compound  space group  functional  remark  formation energy [eV/atom]
tetragonal Al4CuAg  P4/mmm  GGA-PBE  -  0.1
monoclinic Pb3Se2Te  C2/c  PET-OMat-S (machine-learned potential)  -  -0.5
tetragonal Hg7S5Se2  I-4m2  GGA-PBEsol  -  -0.2
tetragonal FeMoLa2Si2  P-4m2  GGA-PBE  -  -0.4
trigonal ordered MoS0.5Te1.5  P3m1  MACE-MPA-0 (machine-learned potential)  doubtful: it includes the strain energy of another functional's geometry  -0.4
Mg2TiGeO6  R3  GGA-PBE  -  -2.5
rhombohedral InAg  R-3m  r2SCAN+rVV10  doubtful: it includes the strain energy of another functional's geometry  0.0
Al2MnNi  P4/mmm  GGA-PBE  -  -0.5
monoclinic ordered CdS0.25Se0.25Te0.5  Pm  PET-MAD-S 1.6 (machine-learned potential)  -  -0.7
trigonal ordered Sn0.25Si0.75O2  P3m1  GGA-PBE  doubtful: it includes the strain energy of another functional's geometry  -2.3
cubic VTiC2  Fd-3m  r²SCAN  doubtful: it includes the strain energy of another functional's geometry  -0.8
monoclinic VBiTe4  C2/m  GGA-PBE  doubtful: it includes the strain energy of another functional's geometry  -0.1
trigonal MoTiS2Se2  P3m1  r2SCAN+rVV10  doubtful: it includes the strain energy of another functional's geometry  -1.1
InGa5N6  Cm  revPBE  doubtful: it includes the strain energy of another functional's geometry  -0.2
trigonal AlScBN3  P-3m1  PET-OMat-S (machine-learned potential)  -  -0.6
orthorhombic Ni2Dy3Si3  Cmcm  GGA-PBE  -  -0.8
Cs2PbSiO4  P-3m1  r²SCAN  doubtful: it includes the strain energy of another functional's geometry  -1.1
trigonal AlIn2Te2S2  P3m1  optB88-vdW  doubtful: it includes the strain energy of another functional's geometry  -0.5
HgZn4S3Se2  R3m  DFT-LDA  doubtful: it includes the strain energy of another functional's geometry  -0.6
monoclinic AlInSc5N7  Cm  revPBE  doubtful: it includes the strain energy of another functional's geometry  -1.5
rhombohedral Al4GaSc3O12  R3  SevenNet-l3i5 (machine-learned potential)  -  -3.0
pyrochlore Lu2Hf2O7  Fd-3m  GGA-PBE  doubtful: it includes the strain energy of another functional's geometry  -3.4
orthorhombic Re3B  Cmcm  MS2  doubtful: it includes the strain energy of another functional's geometry  -0.1
rhombohedral Ge2InGaTe5  R3m  PET-OMat-S (machine-learned potential)  doubtful: it includes the strain energy of another functional's geometry  -0.2